According to r2SCAN, AcBeAlO4 (actinium beryllium aluminum oxide) (I-4, No. 82) has an energy above the convex hull of 96 meV per atom, a cohesive energy (E_coh) of 6.51 eV per atom, a crystal density of 5.78 g/cm3 and a ΔHf (incl. SOC) of -3.322 eV per atom.
At the r2SCAN level, the Sr-Ca-Au compound Sr2CaAu2 (P4/mbm, No. 127) shows a bare plasma frequency ωpl of 2.95 eV, a Fermi velocity vF (rms) of 3.78 ×10⁵ m/s and a bulk resistivity × electron mean free path of 23.1 ×10⁻¹⁶ Ω m².
At the HSE06 level, KCa2NpO6 (potassium calcium neptunium oxide) (R3, No. 146) shows a calculated lowest direct bandgap of 3.25 eV, a calculated band gap with SOC of 2.90 eV and a calculated lowest direct bandgap including spin-orbit interaction of 2.90 eV.
At the r2SCAN level, the V-Rh-Ir compound VRhIr2 (Ama2, No. 40) shows a shortest V–Ir distance of 2.65 Å and a shortest Rh–Rh distance of 2.66 Å.